r2SCAN run on amorphous InGaZnO4 generated with a cooling rate of 3 K/ps, O atom (bonded to 2 In and 1 Ga; 3.44 Å from the defect) at an O vacancy holding one H (charge -1; as H on metal; the missing O was bonded to 3 Ga; nearest metals Ga at 1.9 Å, Ga at 2.4 Å, Ga at 2.5 Å, Ga at 2.7 Å and Zn at 3.4 Å) (remark: not checked against measurements; a learned potential made the glass; it may ionize in a larger cell; metals trap two of the electrons, and in HSE06 such forms are almost never as stable as charge +1; without the cell's charged background, about 0.2 eV higher per unit of positive charge; with the core hole its sign may differ) finished: initial-state oxygen 1s core-electron binding energy minus its mean value in the film without defects = -0.72 eV, initial-state O 1s core-level shift (CLS) from the same atom's binding energy in the pristine structure = 0.14 eV